DFT results

## CH₂CCH(CH₂)O* + O* -> CH₂CH(O)CCH* + OH* on Rh (100)
RPBE//rev-vdW-DF2 results
remark: a lower path, on which other bonds change too, may exist
activation barrier from the separately adsorbed reactants: 1.09 eV